First-principles data

A defect pair of substitutional Mg on the Si site and an interstitial F atom in 4H-SiC (at the k site of Si, total magnetic moment 1 μ_B for q = 0 and 0 μ_B for q = -1) was studied in r²SCAN (remark: one vibration describes it poorly; such barriers missed their lab check, and real ones can be far lower), where its ΔEb for e⁻ capture (Marcus), initial charge state 0 equals 1.38 eV.